- CrZrHfN3 in P3m1: PBEsol enthalpy of formation -1.5 eV per atom
- Nb2O5 in Pmm2: WC (remark: doubtful: it includes the strain energy of another functional's geometry) enthalpy of formation -2.7 eV per atom; vs experimental value: Nb2O5 (monoclinic): formation enthalpy = -1897 kJ/mol (298 K)
- Co2Pd3Si10 in I4/mmm: MACE-MPA-0 (machine-learned potential) enthalpy of formation -0.3 eV per atom
- K2TaBiS6 in P4/mmm: PBE (remark: doubtful: it includes the strain energy of another functional's geometry) enthalpy of formation -0.6 eV per atom
- NbCl5 in Cmcm: r2SCAN+D3(BJ)-ATM enthalpy of formation -1.1 eV per atom; vs experimental value: NbCl5 (monoclinic, C2/m): formation enthalpy = -797.5 kJ/mol (298 K)
- ScCl2 in Fm-3m: PBEsol enthalpy of formation -1.7 eV per atom
- In2GaN2As in P3m1: PBEsol enthalpy of formation 0.1 eV per atom
- NaCl-type CdS: PBEsol enthalpy of formation -0.6 eV per atom; vs experimental value: CdS (P63mc): formation enthalpy = -144 kJ/mol (298 K)
- W2CO in Cc: PBEsol (remark: doubtful: it includes the strain energy of another functional's geometry) enthalpy of formation -0.3 eV per atom
- Rb2Ag2SiGeO6 in C2: PBEsol enthalpy of formation -1.6 eV per atom
- In4Si3O12 in I-43d: LDA enthalpy of formation -2.2 eV per atom
- RbPbI2Br in Pmmm, started as Pmmm: PBEsol enthalpy of formation -1.2 eV per atom
- SnReS2Se2 in P3m1: LDA (remark: doubtful: it includes the strain energy of another functional's geometry) enthalpy of formation -0.2 eV per atom
- TaMo3C4 in Cmmm: TPSS (remark: doubtful: it includes the strain energy of another functional's geometry) enthalpy of formation -0.1 eV per atom
- KIO3 in P1: PBE+D3 enthalpy of formation -0.9 eV per atom; vs experimental value: formation enthalpy = -121.69 kcal/mol (298 K)
- SrGd2Si2Se8 in Cc: PBE+U enthalpy of formation -1.5 eV per atom